{"formula": "GeSb2S4", "sg": "I-4m2", "xc": "PBEsol", "volume [Å³/atom]": 22.5}